Computed values

r²SCAN predicts that a dilute Si solute in TaB (Cmcm) (remark: it replaces B; with a chemical potential of -1.6 eV for the replaced atom) has a heat of solution from its element of 0.26 eV.
r²SCAN gives the (112) surface of MgHgS2 (P-4m2) (ending in MgHgS2 over MgHgS2) an outer atoms move out from slab middle (S) of 0.14 Å, an outer atoms move out from slab middle (Hg) of -0.47 Å and an outer atoms move out from slab middle (Mg) of -0.47 Å.
r²SCAN with HSE06 band edges gives interstitial Hf in Li2HfF6 (P-31m) a unpaired electrons (charge +4) of 0.00, a unpaired electrons (charge +3) of 1, a unpaired electrons (charge +2) of 0.00, a unpaired electrons (charge +1) of 1, a unpaired electrons (charge 0) of 2 and a unpaired electrons (charge -1) of 1.
r²SCAN+rVV10 predicts that Sn₂WO₅ (100) (P2₁/c, monoclinic) (outermost layer O, subsurface Sn) has a tensile surface stress averaged over directions of 0.3 N/m.
r²SCAN predicts that D022 Pd₃In (101) (outermost layer half a layer of Pd, subsurface Pd and In) has a tensile surface stress averaged over directions of 1.2 N/m.
r²SCAN with HSE06 band edges predicts that the point defect Cr(Zn) in wurtzite-derived zinc silicon nitride (remark: further charges may be stable) has a zero phonon line (hole capture at charge 0) of 2.57 eV, a relaxation energy (hole capture at charge 0) of 0.61 eV, a mean phonon energy (hole capture at charge 0) of 76 meV, a lower bound on the Huang Rhys factor (hole capture at charge 0) of 8.0, a classical barrier to nonradiative capture (hole capture at charge 0) of 1.57 eV and an emission peak if radiative (hole capture at charge 0) of 1.96 eV.
r²SCAN+rVV10 gives ScAt₃ (C2/m, monoclinic) an energy of formation of -1.15 eV per atom.
HSE gives Al on Ge's site next to interstitial H in rutile GeO2 (P42/mnm) (remark: shallow levels aren't counted) an only stable charge of 0 e.